Crystal  System  Theory  Remark  Result
low-density a-InGaZnO4 (ρ = 5.53 g/cm³)  O atom (neighbours In at 2.05 Å (which has 4 O), In at 2.21 Å (5 O), In at 2.22 Å (5 O); 3.24 Å from the defect) at an O vacancy (charge +1; the missing O was bonded to 1 In, 1 Ga and 1 Zn; nearest metals Ga at 1.9 Å, In at 2.1 Å, Zn at 2.7 Å, Zn at 2.8 Å and Zn at 3.4 Å)  LAK on r2SCAN geometries  a learned potential made the glass; it may ionize in a larger cell; this form is never the stable one in HSE06  s contribution to the local spin moment in the PAW sphere 0.004 electrons; spin-up minus spin-down p occupancy of the atom's PAW sphere 0.059 electrons
amorphous oxide with a metal composition of In:Ga:Zn = 1:2:1  Ga atom (neighbours O at 1.87, 1.90, 1.92, 2.01 and 2.02 Å; nearest metal Ga at 2.88 Å; 5.08 Å from the defect) at an O vacancy (charge +1; the missing O was bonded to 1 In, 2 Ga and 1 Zn; nearest metals Ga at 1.8 Å, In at 2.4 Å, Ga at 2.4 Å, Zn at 2.4 Å and Ga at 3.5 Å)  r2SCAN  a learned potential made the glass; this form is never the stable one in HSE06  s contribution to the local spin moment in the PAW sphere 0.003 electrons; spin-up minus spin-down p occupancy of the atom's PAW sphere 0.002 electrons; n_d↑ − n_d↓ in the atom's PAW sphere 0.001 electrons
amorphous oxide with a metal composition of In:Ga:Zn = 1:3:6  O atom (neighbours Ga at 1.83 Å (which has 3 O), Zn at 1.97 Å (4 O), Zn at 2.01 Å (4 O), Zn at 2.22 Å (4 O); 3.1 Å from the defect) at an O vacancy (charge +1; the missing O was bonded to 1 Ga and 3 Zn; nearest metals Zn at 1.8 Å, Ga at 1.8 Å, Zn at 2.4 Å, Zn at 2.7 Å and Zn at 3.3 Å)  r2SCAN  a learned potential made the glass; this form is never the stable one in HSE06  s contribution to the local spin moment in the PAW sphere 0.004 electrons; spin-up minus spin-down p occupancy of the atom's PAW sphere 0.061 electrons
amorphous oxide with a metal composition of In:Ga:Zn = 1:4:1  O atom (neighbours Ga at 1.85 Å (which has 3 O), In at 2.14 Å (5 O), In at 2.19 Å (6 O); 3.09 Å from the defect) at an O vacancy (charge +1; the missing O was bonded to 3 Ga; nearest metals Ga at 1.6 Å, Ga at 1.8 Å, Ga at 2.4 Å, Ga at 3.6 Å and Ga at 3.7 Å)  LAK on r2SCAN geometries  a learned potential made the glass; this form is never the stable one in HSE06  s contribution to the local spin moment in the PAW sphere 0.005 electrons; spin-up minus spin-down p occupancy of the atom's PAW sphere 0.061 electrons
amorphous gallium zinc oxide with an atomic Ga:Zn ratio of 2:1  Ga atom (neighbours O at 1.80, 1.82, 1.87 and 1.91 Å; nearest metal Ga at 3.20 Å; 4.25 Å from the defect) at an O vacancy (charge +1; the missing O was bonded to 2 Ga and 1 Zn; nearest metals Zn at 1.9 Å, Ga at 1.9 Å, Ga at 2.5 Å, Ga at 3.1 Å and Ga at 3.2 Å)  r2SCAN  a learned potential made the glass; this form is never the stable one in HSE06  s contribution to the local spin moment in the PAW sphere 0.003 electrons; spin-up minus spin-down p occupancy of the atom's PAW sphere 0.004 electrons; n_d↑ − n_d↓ in the atom's PAW sphere 0.001 electrons
amorphous oxide with a metal composition of In:Ga:Zn = 1:1:2  In atom (neighbours O at 2.09, 2.16, 2.18, 2.24 and 2.34 Å; H at 2.20 Å; nearest metal Zn at 2.91 Å; 2.09 Å from the defect) at an O vacancy holding one H (charge 0; as H on metal; the missing O was bonded to 1 In, 1 Ga and 2 Zn; nearest metals Zn at 1.9 Å, Ga at 2.0 Å, In at 2.1 Å, Zn at 2.3 Å and Zn at 3.4 Å)  r2SCAN  a learned potential made the glass; it may ionize in a larger cell; this form is never the stable one in HSE06  s contribution to the local spin moment in the PAW sphere 0.003 electrons; spin-up minus spin-down p occupancy of the atom's PAW sphere 0.002 electrons; n_d↑ − n_d↓ in the atom's PAW sphere 0.001 electrons
Ga2O3 with an amorphous structure  Ga atom (neighbours O at 1.85, 1.86, 1.89 and 1.89 Å; nearest metal Ga at 2.95 Å; 2.96 Å from the defect) at interstitial H (charge 0; as H on metal; nearest metals Ga at 1.8 Å, Ga at 1.9 Å, Ga at 2.4 Å, Ga at 2.9 Å and Ga at 3.0 Å)  r2SCAN  a learned potential made the glass; the structure isn't a minimum in HSE06; this form is never the stable one in HSE06  s contribution to the local spin moment in the PAW sphere 0.002 electrons; spin-up minus spin-down p occupancy of the atom's PAW sphere 0.003 electrons; n_d↑ − n_d↓ in the atom's PAW sphere 0.003 electrons
amorphous In-Ga oxide (In:Ga = 1:5)  Ga atom (neighbours O at 1.82, 1.85, 1.86 and 1.89 Å; nearest metal Ga at 3.09 Å; 4.36 Å from the defect) at an O vacancy (charge +1; the missing O was bonded to 3 Ga; nearest metals Ga at 1.8 Å, Ga at 2.2 Å, Ga at 2.2 Å, Ga at 2.7 Å and Ga at 3.4 Å)  LAK on r2SCAN geometries  a learned potential made the glass; this form is never the stable one in HSE06  s contribution to the local spin moment in the PAW sphere 0.005 electrons; spin-up minus spin-down p occupancy of the atom's PAW sphere 0.004 electrons; n_d↑ − n_d↓ in the atom's PAW sphere 0.001 electrons
amorphous oxide with a metal composition of In:Ga:Zn = 2:1:2  H atom (neighbours Zn at 1.75 Å (which has 4 O), Zn at 1.82 Å (3 O); nearest O at 2.33 and 2.44 Å) with the most spin in its sphere at interstitial H (charge 0; as H on metal; nearest metals Zn at 1.7 Å, Zn at 1.8 Å, In at 2.9 Å, In at 3.3 Å and In at 3.5 Å)  r2SCAN  a learned potential made the glass; the structure isn't a minimum in HSE06; this form is never the stable one in HSE06  s contribution to the local spin moment in the PAW sphere 0.193 electrons
amorphous oxide with a metal composition of In:Ga:Zn = 3:1:1  O atom (neighbours Zn at 1.95 Å (which has 4 O), In at 2.04 Å (4 O), In at 2.11 Å (6 O); 3.3 Å from the defect) at an O vacancy (charge +1; the missing O was bonded to 2 In and 1 Ga; nearest metals Ga at 1.8 Å, In at 2.0 Å, In at 2.9 Å, In at 3.3 Å and Zn at 3.3 Å)  HSE06 on r2SCAN geometries  a learned potential made the glass; this form is never the stable one in HSE06  s contribution to the local spin moment in the PAW sphere 0.005 electrons; spin-up minus spin-down p occupancy of the atom's PAW sphere 0.042 electrons
amorphous In-Ga-Zn oxide (In:Ga:Zn = 1:1:4)  O atom (neighbours Ga at 1.85 Å (which has 3 O), Zn at 1.92 Å (4 O), In at 2.14 Å (6 O); 3.21 Å from the defect) at an O vacancy (charge +1; the missing O was bonded to 1 Ga and 2 Zn; nearest metals Zn at 1.8 Å, Ga at 1.9 Å, Zn at 2.3 Å, Zn at 3.5 Å and Zn at 3.6 Å)  LAK on r2SCAN geometries  a learned potential made the glass; this form is never the stable one in HSE06  s contribution to the local spin moment in the PAW sphere 0.003 electrons; spin-up minus spin-down p occupancy of the atom's PAW sphere 0.055 electrons
amorphous oxide with a metal composition of In:Ga:Zn = 2:3:1  O atom (neighbours Zn at 1.87 Å (which has 3 O), In at 2.15 Å (5 O), In at 2.20 Å (6 O); 2.97 Å from the defect) at an O vacancy holding one H (charge 0; as H on metal; the missing O was bonded to 2 Ga and 1 Zn; nearest metals Zn at 2.1 Å, In at 2.1 Å, In at 2.5 Å, Ga at 3.2 Å and Ga at 3.6 Å)  HSE06 on r2SCAN geometries  a learned potential made the glass; this form is never the stable one in HSE06  s contribution to the local spin moment in the PAW sphere 0.010 electrons; spin-up minus spin-down p occupancy of the atom's PAW sphere 0.086 electrons